Ag2O3 (Fdd2) by HSE06 with spin-orbit coupling where it matters, at 300 K -> hole density-of-states effective mass (HSE06) 2.05 mₑ
Sc4Bi3Se (P4/mmm) by r2SCAN+rVV10 -> K_0 70 GPa